First-principles data

Formula, Method, Remark, Result
Al(110) [Fm-3m]/SrAl4O7(001) [C2/c] stack, r2SCAN+rVV10 with HSE06 band edges, this method failed a lab check: a barrier's change between two metals on one substrate, electron injection barrier 1.61 eV; hole injection barrier 3.99 eV
TaSi2 on InP(001), r2SCAN with HSE06 band edges, this method failed a lab check: a barrier's change between two contacts on one III–V crystal; this method failed a lab check: a barrier's change between two nitrides or other such compounds on Si or Ge, electron injection barrier 0.39 eV; hole injection barrier 0.95 eV
monolayer MoS2 on Y(0001), r2SCAN+rVV10 with HSE06 band edges, "this method failed a lab check: a barrier's change between two contacts, against spectra", electron injection barrier 0.536 eV; hole injection barrier 1.542 eV
a-Ca0.7Y0.3O1.15/4H-SiC, r2SCAN with hybrid band edges, a learned potential made the glass; this method failed a lab check: barrier for electrons, electron injection barrier -0.983 eV
TiRu(100) [Pm-3m]/AlF3(01-12) [R-3c] stack, r2SCAN+rVV10 with HSE06 band edges, this method failed a lab check: a barrier's change between two metals on one substrate, electron injection barrier 3.33 eV; hole injection barrier 7.41 eV
Nb3Ir on AlSb(001), r2SCAN with HSE06 band edges, this method failed its lab check, electron injection barrier 1.03 eV; hole injection barrier 0.55 eV
MgAg–InAlAs2(110) interface, r2SCAN with HSE06 band edges, this method failed its lab check, electron injection barrier 0.63 eV; hole injection barrier 0.73 eV
Co2B(101) [I4/mcm]/AlGaN2(010) [Pmc21] [wurtzite (10-10)] stack, r2SCAN+rVV10 with HSE06 band edges, this method failed a lab check: a barrier's change between two metals on one substrate, electron injection barrier 1.71 eV; hole injection barrier 2.67 eV